DFT results

When Co1 Ni4 Pt3 Si8 (Cm) (-1% uniaxial strain parallel to [001]) is calculated with SevenNet-0 (machine-learned potential), the volume is 13.4 Å³ per atom.
We ran PBE+U on Cs2Mn3ZrF12 (R-3m) and found that its energy of formation is -3.33 eV per atom.
We ran r²SCAN on Co3 Ni2 Si10 (R3̄m) (-1% uniaxial strain parallel to [11̄00]) and found that its volume is 12.6 Å³ per atom.
When GeSiO4 (I-4) (-2.4% biaxial strain in the (110) plane) is calculated with PET-OMat-S (machine-learned potential), the volume is 15.4 Å³ per atom.